DFT results

We ran B2GP-PLYP-D3(BJ)//ωB97X-D3(BJ) on dissociative electron attachment to gas-phase HSCH2CH2SH giving HSCHCH2SH⁻ (a weakly bound complex of fragments) + H (parent molecule: 1,2-ethanedithiol) (remark: not checked against measurements) and found that its thermochemical threshold energy at 0 K is 1.46 eV.

We ran r²SCAN+rVV10//rev-vdW-DF2 on Al/Co-terminated CoAl(110) with adsorbed CH3N(CH)CH3 (remark: the same calculation in rev-vdW-DF2 missed its lab check; some starts fell apart, so it may be short-lived; the slab's lower magnetic state isn't used) and found that its formation energy (against CH4(g), NH3(g) and H2(g)) is 2.77 eV.

When copper solute at the Σ7 CSL symmetric tilt boundary (321)[-111] in fcc aluminum (one solute per 1.19 nm² of boundary area) is calculated with GGA-PBEsol (remark: only its sign in r2SCAN was checked against measurements), the Rice-Wang change in the work of separation per solute atom (negative if embrittling) (solute at its most stable site on either fracture surface) is 0.29 eV.

When initially clean amorphous InGaZnO4 with 12.0 O atoms per nm² replaced by S (surface unit cell of 1.16 nm²) is calculated with RPBE//r²SCAN+rVV10 (remark: a rebuilt layer, which a real surface needn't reach; one patch of a glass that a learned potential made; the slab may be too thin), the shift of the vacuum level from the unmodified surface (against the potential deep in the slab) is 0.37 eV.

We ran B3LYP-D4/C-PCM on the aqueous-phase reaction SiH2(SiH3)-SiH3 + HF in the presence of HCl (Si–Si cleavage, Si cluster model) (3 extra explicit H2O, [preassociated etchant] = 1 M, direct route, no adduct) (remark: this method missed its lab check) and found that its Gibbs energy rise at 25 °C (between the two points that set ωB97M-V's barrier) is 151.4 kJ/mol.

When the (110) antiphase boundary in carborundum (SiC) (F-43m, no. 216) (after in-plane rigid-body translation from the ideal structure, hole concentration 10×10²⁰ cm⁻³) is calculated with r²SCAN (remark: not checked against measurements), the fault energy is 1991 mJ/m².

When the gas-phase dissociative electron attachment e⁻ + EtCp → C7H8 (SMILES CCC1=CC=C[C]1) + H⁻ (parent molecule: ethylcyclopentadienyl radical) is calculated with B2GP-PLYP-D3(BJ)//ωB97X-D3(BJ) (remark: not checked against measurements), the thermochemical threshold energy at 0 K is 4.31 eV.

We ran HSE06 on r²SCAN geometries on In-substituted beta-Ga2O3 (C2/m, Ga-site fraction 2.5%, dopant concentration 9.5×10²⁰ cm⁻³) (periodic supercell, dopant charge state q = 0, site next to 6 O, undoped r2SCAN cell parameters, SOC not included) (remark: not checked against measurements) and found that its dopant scattering potential for electrons (rms matrix element times cell volume, between states 0.67 Å⁻¹ apart and 1.19 eV from the band edge) is 16 eV Å³.

When F incorporated on the O sublattice neighboring an O vacancy in m-hafnium(IV) oxide (4-fold Hf-coordinated O site (mean distance 2.20 Å) and 3-fold Hf-coordinated O site (mean distance 2.08 Å), total magnetic moment 1 μB for q = +2 and 0 μB for q = +1, metastable configuration for q = +2) is calculated with HISS (remark: the pair isn't bound at some charges; such barriers missed their lab check, and real ones can be far lower), the classical capture barrier from the configuration-coordinate curves (electron capture at charge +2) is 0.55 eV and the Marcus capture barrier (electron capture at charge +2) is 0.51 eV.

We ran HSE06 ΔSCF on a Si atom (bonded to 3 Si at 2.35 to 2.39 Å; 0.0 Å from the defect's centre; 0.3 Å into the Si from the interface) at a Si dangling bond (backed by three Si) (charge -1; 0.3 Å into the Si from the interface) in a stack of HfSiO4 layer on the (001) surface of silicon (remark: atoms' shifts narrowly missed their lab check; one small model of the interface; the frozen core made Si's shifts 12% too large in test molecules) and found that its core-level Si 2p binding-energy shift (relative to the mean line inside the Si without the defect) is -1.42 eV.

When β-Ga2O3 (C2/m) with Zr on 2.5% of the Ga sites (9.5×10²⁰ cm⁻³) (periodic array of neutral dopants, site beside 6 O, at the undoped r2SCAN lattice, no spin-orbit coupling) is calculated with HSE06 on r²SCAN geometries (remark: not checked against measurements), the Fermi level above the conduction band edge is 1.041 eV.

We ran PBEsol on HSE06 geometries on B incorporated on the Si sublattice in hafnium(IV) silicate (HfSiO4) (I41/amd, no. 141) (charge 0, spin 1/2, about Cs symmetry, nucleus: Hf with 8 O at 2.12 to 2.31 Å, 4.42 Å from the atom with the most spin) (remark: the isotropic part lacks core polarization) and found that its isotropic ¹⁷⁷Hf hyperfine coupling a is -2.76 MHz and its axial ¹⁷⁷Hf hyperfine coupling b (A∥ = a + 2b) is -0.11 MHz.

When the reaction Mo(acac)3(g) + 27/10 SiH4(g) → Mo(s) + 27/10 SiH3OC(CH3)(CHC(CH3)(O))(g) + 3/10 CO2(g) + 6/5 CH4(g) (acac: acetylacetonate) is calculated with ωB97M(2) with measured sublimation enthalpies (remark: the same calculation in ωB97M-V missed its lab check), the reaction enthalpy at 298 K is -1.26 eV.

We ran r²SCAN on a Ga atom (bonded to 5 O; 2.33 Å from the defect) at an O vacancy (charge +2; the missing O was bonded to 2 Ga and 1 Zn; nearest metals Zn at 2.0 Å, Ga at 2.2 Å, Ga at 2.3 Å, Ga at 2.5 Å and Ga at 3.3 Å) in amorphous multicomponent oxide with In, Ga and Zn cations in a mole ratio of 2:1:1 (remark: such values missed their lab check; a learned potential made the glass) and found that its quadrupole coupling C_Q of ⁷¹Ga is -15.3 MHz and its field-gradient asymmetry η is 0.46.

We ran rev-vdW-DF2 on substitutional Ir on one Si site 4.4 Å below the Si-terminated C54-TiSi2(111) surface (a < b < c setting) (remark: this method missed its lab check on pure metals; the clean surface is partly reconstructed) and found that its substitution energy (Ir taken from solid Ir, Si returned to solid Si) is 0.59 eV.

We ran HSE06-D3(BJ)//r²SCAN+rVV10 on the reaction Ge2H6(g) + Cl* → GeH3* + GeH3Cl(g) (exchange with a surface group; the two bonds swap partners) at a surface Si atom that is rebonded to a step on Si(001)-(2×1):Cl with rebonded SB steps (surface cell area 4.73 nm²) (remark: not checked against measurements; other bonds change too; the product isn't quite the equation's) and found that its reaction energy (from the separated reactants to the separated products) is 1.34 eV, its reaction energy (from the separated reactants to the adsorbed products, before desorption) is 1.02 eV and its desorption energy of the gaseous product is 0.32 eV.

When Mg substituting for Al at the 180° domain wall on (10-10) in wurtzite AlN (motion of a zigzag IDB* constrained to be planar, biaxial basal strain Δa/a = -2%, one defect (q = -1) in each 92 Å² of wall) is calculated with r²SCAN+rVV10 (remark: not checked against measurements), the barrier for the same area of wall without the defect is 3.814 eV.

We ran HSE on copper substituting for gallium together with added hydrogen near the amorphous Al2O3/amorphous InGaZnO4 interface (1.9 Å deep in a-InGaZnO4, measured from interface 1) (remark: one site in one model; a metastable level; includes a wider rearrangement of the stack; its depth differs with its charge; this method missed its lab check) and found that its transition level above valence band of amorphous InGaZnO4 (+3/+2) is 1.04 eV.

We ran LAK on substitutional N_O in the TiN(001)-electrode/a-Ta2O5/TiN(001)-electrode stack (interface #1, 2.1 Å from the electrode's outermost atomic layer, first shell of 2 Ta and 1 Ti, 8.6×10¹³/cm²) (remark: one site in one model) and found that its number of Bader electrons that the electrode gains from the defect is -0.32 and its Bader charge of the N atom is -1.58 e.

We ran rev-vdW-DF2 on the surface dissociation step COH* + * → CO* + H* on Al/Sc-terminated Al3Sc(111) (remark: not checked against measurements) and found that its reaction energy (each species adsorbed separately) is -0.99 eV.

When Ir adatom on free-standing O-doped 1H-TaS2 monolayer (one upper-face S replaced by O) (at the site where it settles coming from above) is calculated with rev-vdW-DF2, the Bader charge of Ir is 0.14 e, the Hirshfeld moment of Ir is 0.00 μB, the net spin moment is 0 μB, the shortest Ir-O distance is 2.13 Å, the shortest Ir-S distance is 2.25 Å and the shortest Ir-Ta distance is 2.50 Å.

When the gas-phase dissociation GaMe2(hfac) → GaMe(hfac) + CH3 (hfac: hexafluoroacetylacetonato) is calculated with r²SCAN-D4//ωB97X-D3(BJ) (remark: not checked against measurements), the bond dissociation energy at 0 K is 2.76 eV.

When dissociative ionization of gaseous SiHFClBr into SiHFBr + Cl⁺ + 2 e⁻ by electron impact is calculated with ωB97M-V//ωB97X-D3(BJ) (remark: not checked against measurements), the thermochemical threshold energy at 0 K is 17.86 eV.

We ran HSE on F incorporated on the O sublattice neighboring a Ge vacancy in alpha-quartz germanium(IV) oxide (global-minimum configuration found for each charge state) (remark: the supercell may bias an open shell's anisotropy; it may have changed its form; not checked against measurements) and found that its change in formation energy at -2% biaxial strain in the (001) plane (charge 0) is -182 meV.